Simulation summary

According to ωB97M-V/SMD//B3LYP-D4, the intermediate formed during Sc–N scission of the ScN model cluster Sc(OH)F(H₂O)-NHSc(OH)₂(H₂O) by aqueous H₃PO₄ (3 further explicit waters, etchant at 1 mol/L, a path on which the metal first binds the new group; at this point: with the bond whole and a new group other than water on the metal) has a Wiberg index of the scissile Sc–N bond to the leaving group of 0.50, a partial charge on the central Sc from IAO population analysis of 1.40 e and an IAO charge on the leaving N of -0.99 e.